When NaLiFe2O4 (space group Imma) is calculated with r²SCAN+U (remark: the magnetic order is undecided), the net spin moment is 1.25 Bohr magnetons per atom.

We ran r²SCAN+D4 on BOF (space group #4) and found that its net spin moment is 0.00 Bohr magnetons per atom.